First-principles data

diamond-cubic germanium, Ni_Ge, total magnetization (μB): 1 for q = -1, 2 for q = -2 / DD-r2SCAN + one-dimensional multiphonon theory with HSE06 coupling (remark: the spin is unsure; from an extrapolated curve; other routes probably dominate; such values missed their lab check badly, and real capture can be far faster) / σp (direct multiphonon, 300 K, q = -2): 6.4e-21 cm²